Computed values

When amorphous Ti72Si18O10 (melt-quenched) is calculated with PBEsol (remark: a learned potential made the glass), the D(EF) is 0.96 states/(eV atom).
When amorphous-phase Ru65W35 (generated by melt quenching) is calculated with PBEsol (remark: a learned potential made the glass), the D(EF) is 0.86 states/(eV atom).
We ran PBEsol on rescaled r2SCAN geometries on a substrate-free layer, 1.39 nm thick, parallel to the (0001) plane of Ti (titanium) in P63/mmc (6-layer slab) (remark: functionals differ widely on its moments) and found that its electronic density of states at the Fermi energy, N(EF) is 1.32 states/(eV atom).
We ran LDA on PBEsol geometries on randomly distributed substitutional Hf on Sc sites in Al3Sc (scandium trialuminide) in Pm-3m (48% of Sc sites, equivalent to 12.0 per 100 total lattice sites) and found that its electronic density of states at the Fermi energy, N(EF) is 0.31 states/(eV atom).
When randomly placed Nb atoms on Al sites in RuAl in Pm-3m (2.8 per 100 lattice sites, or 6% of the Al sites) is calculated with LDA on PBEsol geometries, the electronic density of states at the Fermi energy, N(EF) is 0.77 states/(eV atom).
We ran PBEsol on rescaled r2SCAN geometries on a free-standing 0.99 nm thick (110) film of CuAl2 in I4/mcm (9 atomic layers, both faces Al-terminated and cut 1.35 Å above the next Al layer, with 4.9 Cl atoms/nm² adsorbed in an ordered layer on the top face) and found that its DOS(EF) normalised by the number of atoms in the conductor is 0.356 states/(eV atom).
We ran r2SCAN on PBEsol geometries on randomly placed interstitial B atoms in Co in P63/mmc (12.0 per 100 lattice sites, begun with parallel moments) (remark: from only two cells; many defects may have changed form on relaxing; a cell changed shape, which a film might not allow; this functional tends to overestimate metals' moments) and found that its electronic density of states at the Fermi energy, N(EF) is 0.76 states/(eV atom).
We ran LDA on PBEsol geometries on amorphous-phase Ru72Al18N10 (generated by melt quenching) (remark: a learned potential made the glass) and found that its D(EF) is 0.85 states/(eV atom).